* K₅CuO₂Te (P4/mmm): SevenNet-0 (machine-learned potential) modulus of rigidity (Hill average) 8.53 GPa, Hill Young's modulus EH 22.40 GPa, elastic stiffness c11 35.72 GPa, elastic stiffness c12 9.71 GPa, elastic stiffness c13 11.42 GPa, elastic stiffness c33 44.66 GPa